Calculated properties

When trigonal Sr3MgIr2O9 [P-3m1, #164] is calculated with DFT (r2SCAN), the Fermi-level density of states g(E_F) in the presence of SOC is 0.20 per eV per atom.

We ran DFT (r2SCAN) on orthorhombic CaMnOS [Cmc2_1, #36] and found that its RMS atomic displacement (Ca, a axis, 298 K) is 0.088 angstrom, its Ca rms displacement from equilibrium along b, ⟨u_b²⟩^(1/2), at 298 K is 0.101 angstrom, its u_rms of Ca along c at 298 K is 0.095 angstrom, its RMS atomic displacement (Mn, a axis, 298 K) is 0.104 angstrom, its Mn rms displacement from equilibrium along b, ⟨u_b²⟩^(1/2), at 298 K is 0.099 angstrom and its u_rms of Mn along c at 298 K is 0.107 angstrom.

When hexagonal Rb2ThF6 [P-62m, #189] is calculated with DFT (r2SCAN), the Kurtz–Perry effective second-harmonic generation coefficient d_KP is 0.32 pm/V, the d_max for E(2ω) ∥ E(ω) is 0.46 pm/V and the Miller's ratio is 0.150 pm/V.

When BaV2F12 [C2] is calculated with r2SCAN and r2SCAN+rVV10, the wavenumber of the highest-lying longitudinal polar phonon is 807 cm^-1.

We ran DFT (r2SCAN) on chalcopyrite InGaP2 and found that its Frohlich parameter (hole) is 0.28 and its electron polaron coupling constant α is 0.13.

We ran r2SCAN + SOC on monoclinic VAs2 [C2/m, #12] (remark: The undoped crystal's own electrons and holes change the coefficient by 10 μV/K or more up to 10²¹ per cm³ at 300 K, up to 10²¹ at 600 K and up to 10²¹ at 900 K, and the second set's often at heavier doping and lower temperature too. Those values, of which some even have their sign reversed, hang on the overlap, and on giving electrons and holes the same relaxation time. r2SCAN can close a real gap. HSE06 gives these bands no gap) and found that its undoped Seebeck coefficient along the best-conducting direction at 300 K is -48 uV/K, its undoped Seebeck coefficient along the best-conducting direction at 600 K is -68 uV/K, its undoped Seebeck coefficient along the best-conducting direction at 900 K is -60 uV/K, its undoped Seebeck coefficient along the second-best conducting direction at 300 K is -9 uV/K, its undoped Seebeck coefficient along the second-best conducting direction at 600 K is -5 uV/K and its undoped Seebeck coefficient along the second-best conducting direction at 900 K is 8 uV/K.

We ran HSE06 + SOC on monoclinic Hg2As3Br [C2/c, #15] and found that its thermoelectric power of the undoped crystal at 900 K with density-of-states scattering is -655 uV/K.

When electrons in CdSnSbP [Cc] is calculated with HSE06 + SOC, the Seebeck coefficient at 900 K and a carrier concentration of 1e+18 cm⁻³ is -277 uV/K and the Seebeck coefficient at 900 K and a carrier concentration of 1e+19 cm⁻³ is -145 uV/K.

When Ni2Co3O8 [P-1] is calculated with r2SCAN+U, the ⟨ω_ph⟩ is 431 cm^-1, the Debye temperature from the mean phonon frequency is 827 K, the largest phonon band gap is 17 cm^-1, the zero-point vibrational energy is 80.1 meV/atom and the specific isochoric heat capacity c_v at T = 298 K is 0.534 J/(g K).

When triclinic ZnGa2TeS3 [P1, #1] is calculated with DFT (r2SCAN) (remark: signs depend on the cell's orientation), the ionic contribution to the electro-optic coefficient r63 is 0.44 pm/V, the ionic contribution to the electro-optic coefficient r41 is 0.50 pm/V, the ionic contribution to the electro-optic coefficient r52 is 0.43 pm/V, the ionic contribution to the electro-optic coefficient r11 is 0.70 pm/V, the ionic contribution to the electro-optic coefficient r53 is 0.47 pm/V and the ionic contribution to the electro-optic coefficient r31 is 0.19 pm/V.

When wurtzite MgTe is calculated with r2SCAN+rVV10, the a-axis CTE at 300 K is 5.8 ppm/K, the b-axis CTE at 300 K is 5.8 ppm/K and the coefficient of thermal expansion (CTE) in the c direction at 300 K is 3.3 ppm/K.

We ran DFT (r2SCAN) on RbAgO [I4/mmm] and found that its phonon free energy at 50 K is 34 meV/atom, its phonon free energy at 100 K is 27 meV/atom, its phonon free energy at 200 K is 4 meV/atom, its phonon free energy at 298 K is -31 meV/atom, its phonon free energy at 600 K is -177 meV/atom and its phonon free energy at 1000 K is -429 meV/atom.

We ran DFT (r2SCAN) on hexagonal YInO3 [P6_3cm, #185] and found that its root mean square displacement (RMSD) of oxygen atoms along a single axis at 0 K is 5.5 pm, its root mean square displacement (RMSD) of oxygen atoms along a single axis at 300 K is 7.6 pm, its root mean square displacement (RMSD) of yttrium atoms along a single axis at 0 K is 3.5 pm, its root mean square displacement (RMSD) of yttrium atoms along a single axis at 300 K is 6.4 pm, its root mean square displacement (RMSD) of indium atoms along a single axis at 0 K is 3.3 pm and its root mean square displacement (RMSD) of indium atoms along a single axis at 300 K is 6.5 pm.

When Ga3AsSe3 [Cm] is calculated with r2SCAN+rVV10, the specific isochoric heat capacity c_v at T = 298 K is 0.314 J/(g K).

We ran DFT (r2SCAN) on tetragonal Mg2SeS [P-4m2, #115] (calculated at 600 K) and found that its κ_lat is 9.1 W/(m·K), its lattice thermal conductivity κ_l in the absence of isotopic disorder is 9.3 W/(m·K), its lattice thermal conductivity at a grain size of 100 nm is 5.9 W/(m·K), its lattice contribution to the thermal diffusivity is 5.5 mm²/s, its volumetric heat capacity at constant volume is 1.65 MJ/(m³ K) and its heat-capacity-weighted phonon–phonon linewidth in per cent of frequency is 1.9.

We ran r2SCAN + SOC on orthorhombic Cu2GeTe3 [Imm2, #44] (remark: The undoped crystal's own electrons and holes change the coefficient by 10 μV/K or more up to 10²¹ per cm³ at 300 K, up to 10²¹ at 600 K and up to 10²¹ at 900 K, and the second set's often at heavier doping and lower temperature too. Those values, of which some even have their sign reversed, hang on the overlap, and on giving electrons and holes the same relaxation time. r2SCAN can close a real gap) and found that its σ_a/τ (undoped, 300 K) is 57 ×10¹⁸ per Ω m s, its σ_a/τ (undoped, 600 K) is 63 ×10¹⁸ per Ω m s, its σ_a/τ (undoped, 900 K) is 72 ×10¹⁸ per Ω m s, its intrinsic b-axis conductivity normalised by the relaxation time τ at 300 K is 28 ×10¹⁸ per Ω m s, its intrinsic b-axis conductivity normalised by the relaxation time τ at 600 K is 29 ×10¹⁸ per Ω m s and its intrinsic b-axis conductivity normalised by the relaxation time τ at 900 K is 30 ×10¹⁸ per Ω m s.